- the reaction SiH3N(CH3)2* → SiH2N(CH3)2* + H* on Co/Si-terminated CoSi2(110): optB88-vdW//rev-vdW-DF2 (remark: the same calculation in rev-vdW-DF2 missed its lab check; it probably has a faster way to split; DFT didn't follow the whole path) energy of the activated complex relative to the reactant in the gas phase -0.89 eV
- pristine monoclinic HfO2(-111), C atom (bonded to H and 2 C, and to Hf of the surface; one of 3 alike) of intact adsorbed MgCp2, adsorbed at a surface density of 0.76 × 10¹⁴ per cm²: r2SCAN on r2SCAN+rVV10 geometries (remark: partly dissociated, with a bond stretched by over 18%) net Bader charge of the carbon atom in the ground state -0.26 e, Bader charge of C with the core hole (hole charge included) -1.32 e, Bader electrons gained by the adsorbate upon core-hole creation (overestimates the charge transfer) 0.21, range of initial-state C 1s core-level shifts among like atoms (max − min) 0.26 eV